O vacancy in an a-Al2O3 stack contacted on both sides by TiN(001) electrodes, in a-Al2O3, 6.8 Å from the outermost atomic plane of the electrode at interface 2, coordinated by 3 Al, 8.6×10¹³ cm⁻² by DFT (r2SCAN) (remark: one site in one model; not checked against measurements) → energy change for transferring the O from this site into the electrode in place of an inner N, which shifts towards or into the interface (negative when favourable) 5.96 eV